zinc-blende AlAs (F-43m), C on As's site next to Si on Al's site, in its lowest form at each charge; r2SCAN meta-GGA (remark: not checked against measurements); lowest principal elastic dipole moment at charge 0 (positive sign: defect expands the lattice) -17.3 eV; intermediate eigenvalue of the elastic dipole tensor in charge state 0 (positive for lattice expansion) -15.8 eV; highest principal component of the elastic dipole tensor, P<sub>max</sub> (charge state 0, positive for expansion of the host) -15.8 eV